DFT results

Compound; Symmetry; Functional; Shear modulus [GPa]; Young's modulus [GPa]
BaSn3S4; Pm; r²SCAN; 21; 53
Hg2CdTe2S; Imm2; r2SCAN+rVV10; 14; 38